First-principles data

* Li₃PSeS₃ (#38): LDA calculated band gap 2.34 eV
* MnFeCoAl (#216): MACE-MPA-0 (machine-learned potential) shear modulus (Hill average) 100.5 GPa, Young's modulus (Hill average) 254.0 GPa, elastic constant C11 252.3 GPa, elastic constant C12 142.3 GPa, elastic constant C44 150.4 GPa, Poisson's ratio (Hill average) 0.263